Computed values

gaseous PdCpF, name: (cyclopentadienyl)fluoropalladium; ωB97M-V without VV10//ωB97X-D3(BJ) (remark: not checked against measurements; a ground state's spin is unsure); isotropic static electronic polarizability: 12.6 Å3
gaseous Hf(SiCl3)(NMe2)3; PBE0-D3(BJ); permanent dipole moment: 6.16 D; HOMO eigenvalue: -6.70 eV; theoretical frontier orbital energy gap: 5.85 eV; ZPVE: 658.3 kJ mol⁻¹; standard entropy S° at 298 K: 662 J/(mol K); harmonic frequency of the strongest IR band: 519 cm⁻¹
elementary step Mo(CH$_2$CHCHCH$_2$)* + O* → Mo(CH$_2$CHCCH$_2$)* + OH* on Mo(110); RPBE//rev-vdW-DF2; E$_{act}$ vs. separately adsorbed reactants: 1.77 eV
CH3OH adsorbed on Al/Sc-terminated Al3Sc(111); r2SCAN+rVV10//rev-vdW-DF2 (remark: the same calculation in rev-vdW-DF2 missed its lab check); energy of adsorption (negative = exothermic): -0.98 eV; formation energy w.r.t. CH$_4$(g) + H$_2$O(g) + H$_2$(g): 0.30 eV
AlAs (space group F-43m), germanium replacing aluminum at the intrinsic stacking fault on the (111) plane, defect charge of +1; HSE06 on r2SCAN geometries (remark: not checked against measurements); dopant segregation energy at the site closest to the fault plane, taken from the side of the polar fault with the lower dopant energy, negative values meaning segregation is favored: 0.040 eV; dopant segregation energy at the most favorable site near the fault, taken from the side of the polar fault with the lower dopant energy, negative values meaning segregation is favored: 0.014 eV
gas-phase reaction MoOBr4 → MoBr4 + O; optB88-vdW//PBE0-D3(BJ) (remark: not checked against measurements); enthalpy change for the reaction at 298 K: 531.5 kJ mol⁻¹
sinoite (N$_2$OSi$_2$), Mo substituting for Si (MoSi); r2SCAN with HSE06 band edges; zero-phonon line for electron capture in charge state +1: 4.07 eV; relaxation energy for electron capture in charge state +1: 0.81 eV; mean phonon energy E$_{ph}$ for capture of an electron by the +1 charge state: 104 meV; Huang–Rhys factor S (lower bound, electron capture, q = +1): 7.8; classical CC-diagram barrier to nonradiative electron trapping by a defect of charge +1: 3.27 eV; PL FWHM (300 K, electron capture, initial charge +1): 0.70 eV
initially bare Al(111), after adsorbing 14.5 O per nm², reaction O(g) → O(surface), 0.83 nm² cell; r2SCAN+rVV10 (remark: this method missed its lab check); average reaction energy from zero to this coverage: -7.93 eV
the reaction CH3C* → CH2C* + H* on Mo/Si-terminated tetragonal MoSi2(110); harmonic transition-state theory on rev-vdW-DF2 (remark: this method missed its lab check on barriers); log10 of the forward rate constant in s⁻¹ at 200 °C: 7.4; log10 of the forward rate constant in s⁻¹ at 300 °C: 8.2; log10 of the forward rate constant in s⁻¹ at 400 °C: 8.7; log₁₀(k_−1/s⁻¹), reverse step, per site with θ = 1 for each reacting adsorbate, T = 300 °C: 10.5
Na–Se pair (neutral atoms, isolated), spin-polarized (unrestricted), lowest state found; scalar-relativistic r2SCAN; spin-squared expectation value ⟨S²⟩ at 1.1 Å: 0.76; spin-squared expectation value ⟨S²⟩ at 1.2 Å: 0.76; spin-squared expectation value ⟨S²⟩ at 1.3 Å: 0.76; spin-squared expectation value ⟨S²⟩ at 1.4 Å: 0.75; spin-squared expectation value ⟨S²⟩ at 1.5 Å: 0.75; spin-squared expectation value ⟨S²⟩ at 1.6 Å: 0.75
an extra Ti atom in amorphous WN, relaxed from the largest voids, mean over sites; r²SCAN (remark: a learned potential made the glass); Bader effective charge of Ti at the easiest hop's saddle, positive for electron loss: 1.71 e; QTAIM atomic volume of Ti at the saddle point of the hop with the smallest migration barrier: 8.9 Å3; magnetic moment on Ti at the transition state for the lowest-energy-barrier hop: 0.0 μ_B; shortest interatomic distance to Ti at the saddle point of the minimum-barrier jump: 1.95 Å
bare NiSi(010), in the setting Pnma, whose b is the shortest axis, surface Si atom (bonded to 4 Ni and Si, and to F of the adsorbate; 0.1 Å above the adsorbate-free surface's top heavy atom) beside reacted hexafluorobutadiene (split into C4F5 (on Ni and Si) and F (on Si)), coverage 0.89 per nm²; PBEsol ΔSCF on r2SCAN+rVV10 geometries (remark: its lab check passed, but had no case like this; the thin slab distorts; the surface is metastable, as it has a lower form; other products may be lower); Si 2p3/2 BE (vs. E$_F$, one-point calibration to experiment): 100.32 eV; Si 2p3/2 relative binding energy (substrate line set to zero): 0.55 eV